Simulation summary

compound  space group  system  theory  result
ordered Ag₂In₀.₅Ga₀.₅  #38  1:1 superlattice  HSEsol  atomic volume 17.4 A^3/atom
MnSeTe  -  free-standing 2D crystal, parallel-stacked bilayer, Se on top of Te  r²SCAN+rVV10  net magnetic moment μ 1.04 μ_B/atom
Ti₃Ag  #223  -  DFT-r2SCAN  formation energy per atom 0.02 eV/atom
LaAuInGa₂  #44  -  LDA+SOC  average DOS within approximately ±0.4 eV of the Fermi level 0.328 states/eV per atom